r2SCAN+rVV10 gives the band of the O-H stretch of OH bonded to Si (one mode per cell) at the reacting site after the step Ta-O-H* + HfCl4 → Ta-O-HfCl3* + HCl (earlier: TaCl5 binds at O-H and loses Cl as HCl, then H2O replaces the grafted group's Cl with OH, releasing HCl (four times)) on hydroxylated α-cristobalite SiO2(101) (single silanols, 4.9 OH/nm²) (in-plane cell area of 1.6 nm²) (remark: such values missed their lab check in r2SCAN+rVV10; the product may have lower forms) a wave number (harmonic) of 3797 cm⁻¹, a band position with Morse anharmonic correction of 3607 cm⁻¹ and a harmonic wavenumber after deuteration (H → D) of 2766 cm⁻¹.
PBEsol predicts that the band of the rock of CH3 bonded to Si (mixed with the bend of OH bonded to two Al; the highest in wavenumber of 3 such; 3 modes per cell) at the reacting site before the step O-SiMe3* + ZnEt2 → O-ZnEt* + SiMe3Et (earlier: SiMe3(NMe2) binds at O-H and loses NMe2 as HNMe2) on hydroxyl-covered (0001) face of alpha-Al2O3 with 15.3 bridged OH groups/nm² (in-plane cell area of 1.4 nm²) (remark: such values missed their lab check in r2SCAN+rVV10) has a mean harmonic wavenumber weighted by IR intensity of 803 cm⁻¹.
r2SCAN+rVV10 predicts that the band of the antisymmetric C-H stretch of CH3 bonded to C (the lower in wavenumber of 2 such; 4 modes per cell) at the reacting site after the step Si-H* + Ir(acac)3 → Si-Ir(acac)2* + Hacac on H–Si(100)(2×1) with one Si–H bond per dimer atom (in-plane cell area of 1.2 nm²) (remark: the product may have lower forms) has a mean harmonic wavenumber weighted by IR intensity of 3090 cm⁻¹, a band position with Morse anharmonic correction of 2962 cm⁻¹ and a harmonic wavenumber after deuteration (H → D) of 2284 cm⁻¹.
PBEsol gives the band of the C-H stretch of CH bonded to two C and three W (one mode per cell) at the reacting site after the step RuCp2 → Ru(C5H5)* + C5H5* on clean W(110) surface (in-plane cell area of 1.1 nm²) (remark: such values missed their lab check in r2SCAN+rVV10; the product may have lower forms) a wave number (harmonic) of 2770 cm⁻¹.
r2SCAN+rVV10 predicts that the band of the symmetric C-H stretch of CH2 bonded to C and N (mixed with the C-H stretch of CH3 bonded to N; one mode per cell) at the reacting site after the step N-Hf(NH2)(NEtMe)2* + NH3 → N-Hf(NH2)2(NEtMe)* + HNEtMe (earlier: Hf(NEtMe)4 binds at N-H and loses NEtMe as HNEtMe, then NH3 replaces the grafted group's NEtMe with NH2, releasing HNEtMe) on β-Si3N4(0001) with 6.0 NH2 and 6.0 NH per nm² (1.5 nm² cell) (remark: such values missed their lab check in r2SCAN+rVV10; the product may have lower forms) has a wave number (harmonic) of 2895 cm⁻¹ and a band position with Morse anharmonic correction of 2756 cm⁻¹.
rev-vdW-DF2 gives the band of the symmetric Ru-Si stretch of Si bonded to three Ru (one mode per cell) at the reacting site after the step SiH2Cl* → SiH2* + Cl* (earlier: SiH2Cl2 dissociates at its bond to Cl) on bare Ru(0001) (1.0 nm² cell) (remark: such values missed their lab check in r2SCAN+rVV10; two H had left the Si atom beforehand, which the equation doesn't show; the product may have lower forms) a wave number (harmonic) of 366 cm⁻¹.
rev-vdW-DF2 gives the band of the Hf-N stretch of N bonded to two C and Hf (mixed with the N-C stretch of CH2 bonded to C and N; the 2nd highest in wavenumber of 3 such; one mode per cell) at the reacting site after the step O-H* + Hf(NEtMe)4 → O-Hf(NEtMe)3* + HNEtMe on Ge(100)-(2×1) surface made up of H–Ge–Ge–OH dimers with all OH groups on one side of the row (in-plane cell area of 1.3 nm²) (remark: the product may have lower forms) a wave number (harmonic) of 503 cm⁻¹.
PBEsol predicts that the band of the Al-O stretch of OH bonded to Al (mixed with the bend of OH bonded to Al; 3 modes per cell) at the reacting site before the step O-H* + Hf(NMe2)4 → O-Hf(NMe2)3* + HNMe2 on OH/H-terminated AlN(10-10) (one OH on each surface Al, one H on each surface N) (in-plane cell area of 0.9 nm²) has a mean harmonic wavenumber weighted by IR intensity of 760 cm⁻¹.
rev-vdW-DF2 gives the band of the rock of CH3 bonded to C (mixed with the twist of CH2 bonded to C and Ga; bend of OH bonded to Ga and Hf; 4 modes per cell) at the reacting site after the step O-H* + GaEt3 → O-GaEt2* + C2H6 on hydroxylated monoclinic HfO2(-111) with terminal and bridging OH densities of 2.3 and 2.3 nm⁻² respectively (in-plane cell area of 1.3 nm²) (remark: such values missed their lab check in r2SCAN+rVV10; the product may have lower forms) a mean harmonic wavenumber weighted by IR intensity of 929 cm⁻¹.
HSE06 at r2SCAN's lattice gives Al at the La position paired with Sr at the La position in hexagonal lanthanum oxide (P-3m1) (charge -1, C1 but nearly Cs symmetry, local vibrational mode: the 2nd highest of 4, mostly of atoms other than the defect's Al) (remark: its lab check passed, but had no case like this) a wave number within the harmonic approximation of 666 cm⁻¹.
r2SCAN+rVV10 predicts that the band of the Mo-O stretch of O bonded to Ir and Mo (one mode per cell) at the reacting site after the step MoO2Cl* → MoO2* + Cl* (earlier: MoO2Cl2 dissociates at its bond to Cl) on clean Ir(111) surface (in-plane cell area of 1.0 nm²) (remark: such values missed their lab check in r2SCAN+rVV10; the product may have lower forms) has a wave number (harmonic) of 768 cm⁻¹.
PBEsol at r2SCAN's lattice gives Mg on Si's site next to a vacancy of C in 4H-SiC (P63mc) (4H polytype, charge 0, Cs symmetry, local vibrational mode: the 2nd highest of 3, mostly of atoms other than the defect's Mg, in a phonon gap) (remark: its lab check passed, but had no case like this) a wave number within the harmonic approximation of 685 cm⁻¹.
r2SCAN+rVV10 predicts that a loss peak (mostly the O-H stretch of OH bonded to Ga and In) in the infrared difference spectrum (after less before, reacting groups only, field normal to the surface, 20 cm-1 line width) of the step O-H* + O-HfCl3* → (O)2HfCl2* + HCl (earlier: HfCl4 binds at O-H and loses Cl as HCl) on amorphous InGaZnO4 with 6.9 OH per nm² (1.2 nm² cell) (remark: such values missed their lab check in r2SCAN+rVV10; one small patch, and a learned potential made the glass; the product may have lower forms) has a wave number (harmonic) of 3781 cm⁻¹.